DFT results

ωB97M-V/SMD//B3LYP-D4 run on aqueous H2O2/HCl oxidation of the edge SiF2-Si bond on an H-terminated Si10 cage representing Si(100), 3 extra explicit H2O, preassociated etchant at 1 mol/L, multistep oxidation (remark: this method missed its lab check; the change with temperature is unreliable) finished: Gibbs energy barrier at 80 °C (largest rise from the reactants or any minimum reached first) = 84.4 kJ/mol, log10 of the Eyring rate per bond in s⁻¹ (80 °C, 1 mol/L of preassociated etchant) = 0.4
optB88-vdW//rev-vdW-DF2 run on the reaction Al(CH2CHCH2)Cl2* → Al(CH2CHCH2)Cl* + Cl* on Al-terminated Ni2Al3(10-11) (remark: this method puts whole depositions too far uphill) finished: reaction energy (each species adsorbed separately) = -0.37 eV
HISS run on 4H-SiC [P63mc], vacancy of Si next to interstitial H, on the hexagonal site of Si, net spin 1 μB at charge 0 and 2 μB at charge -1 (remark: may be a broken-symmetry spin state; the spin is unsure; this method missed its lab check) finished: transition level above valence band (0/-1) = 1.96 eV, transition level below conduction band (0/-1) = 1.72 eV
DFT-r2SCAN run on TiN (titanium nitride) [Fm-3m, No. 225], decohesion at a (100) layer of ruthenium atoms substituting for titanium, Ru sheet, 2.79 per nm² or 1 per 4 primitive cells of the plane, charge-balanced cell, separation between atomic planes 2.12 Å apart, outermost atoms Ti and N on either side finished: largest atomic magnetic moment (at a rigid opening of 0.9 Å) = 0.50 μB, largest atomic magnetic moment (at a rigid opening of 1.4 Å) = 0.50 μB, largest atomic magnetic moment (at a rigid opening of 2.2 Å) = 0.52 μB, largest atomic magnetic moment (rigidly separated, far apart) = 0.64 μB
HSE06+rVV10 on r2SCAN+rVV10 geometries run on single Re atom on suspended single-layer GaS with one V_S in the top face (remark: not checked against measurements; the top is a crossing of two electronic states; the highest hop lies on one face, not in the crossing; leaving the opening costs more) finished: barrier to pass through the sheet from its deepest site = 6.12 eV
B3LYP-D4/C-PCM with no outer waters run on aqueous-phase [Ru(NO3)2(OH)(H2O)3], octahedral, doublet, ligand bound by 2 O; ligand, in any protonation state: nitrate finished: O-H bond length of the most positive H = 0.974 Å, zero-point energy = 325.0 kJ/mol, coordination number of Ru = 6
DFT (LDA) run on barium-doped Hf0.5Zr0.5O2 in the polar Pca2_1 phase, Ba on 3.12% of cation sites with compensating V_O on 1.56% of O sites, biaxially strained (-1%) (111) film, single Zr16Hf15BaO63 SQS, coherent polarization reversal, O-crossing path through Pbcm (cation planes traversed) (remark: the same calculation in r2SCAN+rVV10 missed its lab check; real films switch at far lower fields) finished: intrinsic coercive field from the path's steepest slope (forward) = 19.1 MV/cm, intrinsic coercive field from the path's steepest slope (backward) = 17.7 MV/cm
DFT-HSE06 run on wurtzite AlN [P63mc], Ga on Al's site next to Zr on Al's site, charge 0, spin 1/2, about Cs symmetry, nucleus: Al with 4 N at 1.85 to 1.90 Å, 3.21 Å from the atom with the most spin, mean of 2 alike finished: net spin on the atom (in its Voronoi cell) = 0.007 electrons, net s spin on the atom (in its PAW sphere) = 0.002 electrons, net p spin on the atom (in its PAW sphere) = 0.003 electrons, net d spin on the atom (in its PAW sphere) = 0.001 electrons
HSE06//r2SCAN+rVV10 run on Cu single adatom on one-layer WSe2, 3% biaxial stretch (remark: the same calculation in r2SCAN+rVV10 missed its lab check on barriers) finished: hopping diffusion barrier in the easiest direction = 0.188 eV
DFT-HSE06 run on oxygen vacancy with 2 incorporated hydrogen atoms near the interface of amorphous HfO2 on amorphous Al2O3, 0.1 Å from interface 1 on the amorphous Al2O3 side (remark: one site in one model) finished: net spin moment (charge state +1) = 1 μB, largest Hirshfeld spin of one atom, on Hf (charge state +1) = 0.35 μB
r2SCAN+rVV10 run on single W adatom on Bi-substituted Cu(111) (Bi in 1/4 of the top layer) (remark: the adatom is metastable, as it's lower once it enters or rearranges the surface; functionals disagree on its spin; the added element's arrangement is assumed) finished: energy change on exchange with a surface atom = -2.332 eV
r2SCAN ΔSCF on r2SCAN+rVV10 geometries run on hydroxylated monoclinic HfO2(-111), with 2.3 terminal OH and 2.3 bridging OH per nm², N atom (in C9H17HfN2O3; bonded to 2 C and Hf, and to Hf of the surface; one of 2 alike) of the adsorbed product of the step O-Hf(C5H5)(NMe2)2* + O3 → O-Hf(C5H5)(NMe2)(NMeCH2-OOOH)* (earlier: HfCp(NMe2)3 binds at O-H and loses NMe2 as HNMe2), coverage 0.76 per nm² (remark: not checked against measurements; the product may have lower forms) finished: core-level N 1s binding-energy shift (relative to N bonded to 2 C and Hf in gaseous HfCp(NMe2)3, a mean over 3 such atoms) = 0.31 eV, initial-state part of the N 1s shift (relative to N bonded to 2 C and Hf in gaseous HfCp(NMe2)3, a mean over 3 such atoms) = 1.38 eV, final-state (screening) part of the N 1s shift (relative to N bonded to 2 C and Hf in gaseous HfCp(NMe2)3, a mean over 3 such atoms) = -1.07 eV
DFT-PBEsol run on diffusion of chlorine along the Σ5 (310)[001] symmetrical tilt grain boundary in body-centered cubic tungsten (remark: the same calculation in r2SCAN missed its lab check) finished: migration barrier of the Cl interstitial or interstitialcy (along [001]) = 1.00 eV, migration barrier of the Cl interstitial or interstitialcy (along [1-30]) = 1.00 eV
RPBE//rev-vdW-DF2 run on SiH2CH3 adsorbed on Ru/Si-terminated CsCl-type RuSi(110) precovered with 8.2 CH3 per nm², surface cell area 0.97 nm² (remark: the same calculation in rev-vdW-DF2 missed its lab check on clean surfaces; the surface itself rearranges; the layer rearranges into a higher form than its reference, and a lower one may exist) finished: formation energy (against CH4(g), SiH4(g) and H2(g)) = 1.25 eV, change in adsorption energy from the clean surface (positive if weaker) = 1.68 eV
DFT-r2SCAN run on an NbOI2-type monolayer of NbOI2, at -1% biaxial strain, relaxed from a polar start (remark: not checked against measurements) finished: valence band maximum relative to the vacuum above = -5.532 eV, conduction band minimum relative to the vacuum above = -4.424 eV
harmonic transition-state theory on RPBE//rev-vdW-DF2 run on Co(CO)3(NO)* → Co(CO)3* + NO* step on Si-terminated CoSi2(111) already holding 2.7 N(CH3)2* per nm², surface cell area 1.12 nm² (remark: any barrier to entering the layer is left out; DFT didn't follow the whole path; may be too fast, as any rise to the separated fragments isn't counted) finished: log10 of the reaction probability per collision from the gas (300 °C, if the layer doesn't block it) = -18.2
ωB97X-D3(BJ) run on protolytic ligand substitution of Ti(CH3)Cl3(g) with (CH3)3CNH2(g) that produces Ti((CH3)3CNH)Cl3(g) and releases CH4(g) finished: reaction entropy at 298 K and 1 bar = -30.6 J/(mol K), zero-point contribution to the reaction enthalpy = -1.7 kJ/mol
ωB97M-V//r2SCAN+rVV10 run on GaEt3 adsorbed on bare β-Si3N4(0001), not dissociated, surface concentration 0.67E14 cm-2 (remark: not checked against measurements; partly dissociated, with a bond stretched by over 18%; the surface is metastable, as it has a lower form; at best metastable, as a reacted form is lower in r2SCAN+rVV10) finished: adsorption energy (negative if bound) = -3.65 eV
DD-r2SCAN run on hexagonal boron nitride, point defect H_i, total magnetization (μB): 1 for q = 0, 0 for q = -1 (remark: one charge is never the lowest (negative U)) finished: transition level above valence band (0/-1) = 3.09 eV, transition level below conduction band (0/-1) = 3.65 eV
PBEsol on r2SCAN geometries run on amorphous Zr41Si11N48 with one Zr atom replaced by W, site average (remark: not checked against measurements; a learned potential made the glass; sites were chosen for an easy hop of the host's atom) finished: binding energy to a neighbouring Zr vacancy (positive if they attract) = 0.15 eV, activation energy of the vacancy hop relative to Zr's own (barrier difference less binding) = -0.16 eV
ωB97X-D3(BJ) run on intermediate formed when NiCl2 undergoes gas-phase ligand exchange with Al(C2H5)3 to yield Ni(C2H5)Cl and Al(C2H5)2Cl, triplet, both the breaking and the forming bonds present finished: net spin population on the first reactant's atoms = 1.74
DFT-HSE06 run on C_3≡N configuration, N substituting for the dangling-bond Si, near the SiO2/4H-SiC(11-20) interface, d = 0.8 Å into 4H-SiC from interface 2 (remark: one site in one model) finished: net spin moment (charge state 0) = 0.00 μB, length of the N atom's shortest bond, to C (charge state 0) = 1.539 Å, intrinsic atomic orbital (IAO) charge of the N atom (charge state 0) = -0.27 e
r2SCAN ΔSCF run on a-SiO2 between two TiN(001) contacts (1.7 extra O/nm²), N atom (bonded to 5 Ti at 2.04 to 2.22 Å; 3.7 Å from the defect's centre; in the electrode's outer plane) at La on Si's site (2.9 Å into the amorphous SiO2 from the electrode's outer plane) in a stack (remark: atoms' shifts narrowly missed their lab check; one small model of the interface; atoms move off their sites) finished: core-level N 1s binding-energy shift (relative to the same atom without the defect) = -0.69 eV
r2SCAN on r2SCAN+rVV10 geometries run on clean MgO(100), C atom (bonded to O and Mo; one of 5 alike) of intact adsorbed Mo(CO)6, surface coverage 0.71 nm⁻² (remark: a bond of the surface opens; less sure, as electrons probably drifted into a level that the hole pulls down) finished: Bader charge of C (with the core hole, counting its charge) = 0.21 e, adsorbate's gain of Bader electrons with the core hole (which overstates the charge transfer) = 0.15
transition-state theory on r2SCAN+rVV10 run on non-crystalline GeSe2, one N2 molecule, one amorphous cell, at the diffusion path's bottleneck, nearest atom 2.51 Å from its center in the gas-free matrix, minimum penetrant–matrix distance N–Se 3.03 Å (remark: not checked against measurements; a learned potential made the glass; the top is approximate, as no saddle converged; uncertain by an order of magnitude or more; a real film may be far more permeable) finished: log10 of the permeability in mol/(m s Pa) (that cell's, dilute gas, 25 °C) = -24.7, log10 of the permeability in mol/(m s Pa) (that cell's, dilute gas, 200 °C) = -21.0, log10 of the permeability in mol/(m s Pa) (that cell's, dilute gas, 400 °C) = -19.0
HSE06 ΔSCF on r2SCAN geometries run on amorphous In-Ga oxide (In:Ga = 1:1), In atom (neighbours O at 2.11, 2.15, 2.17, 2.28 and 2.31 Å; H at 1.77 Å; nearest metal Ga at 3.04 Å; 1.77 Å from the defect) at interstitial H (charge -1; as H on metal; nearest metals In at 1.8 Å, In at 2.1 Å, Ga at 2.7 Å, In at 3.2 Å and Ga at 3.4 Å) (remark: not checked against measurements; a learned potential made the glass; usually not the lowest form at this charge; includes a lasting rearrangement of the glass; without the cell's charged background, about 0.2 eV higher per unit of positive charge) finished: core-level In 3d binding-energy shift (relative to its element's mean in the defect-free film) = -0.48 eV
DFT-r2SCAN run on Bi diffusion in bulk Rh (remark: this method missed its lab check) finished: migration barrier of the pair of substitutional Bi and a vacancy on Rh sites = 1.98 eV
r2SCAN+rVV10 run on clean α-quartz SiO2(0001), reconstructed with Si–O–Si bridges, surface Si atom (bonded to 3 O, and to N of the adsorbate; 0.5 Å below the adsorbate-free surface's top heavy atom) beside the adsorbed product of the step Hf(NEtMe)4 → Hf(NEtMe)3* + NEtMe*, surface coverage 0.70 nm⁻² (remark: the product may have lower forms) finished: shortest bond length Si-O = 1.60 Å, longest bond length Si-O = 1.63 Å, bond length Si-N (to the adsorbate) = 1.84 Å
DFT-r2SCAN run on ZrSiO4 (zirconium silicate) [I41/amd, No. 141], diffusion of interstitial Au, path: the lowest for long-range travel along one line, charge -1 (remark: not checked against measurements) finished: migration barrier = 0.30 eV
DFT-r2SCAN run on TaAs (tantalum arsenide) [I41md, No. 109], unsupported (001) film with a thickness of 0.59 nm, made, non-symmetric slab, 4 layers of atoms, tantalum-terminated upper face decorated with ordered nitrogen adatoms at an areal density of 8.4 nm⁻² (remark: this method missed its lab check on elements' work functions) finished: work function (mean of the top and bottom faces) = 5.97 eV
RPBE on r2SCAN geometries run on MoSi2 (molybdenum disilicide) [I4/mmm, No. 139], point defect Cr_Mo (remark: not checked against measurements; may not be converged with the cell's size) finished: solution energy (against bulk Cr and bulk Mo) = 0.63 eV
HSE06 on r2SCAN geometries run on added Au atom in a-InGaZnO4, defect charge +1, ensemble average over cells (remark: not checked against measurements; a learned potential made the glass) finished: barrier to migrate 10 Å from its lowest site = 2.47 eV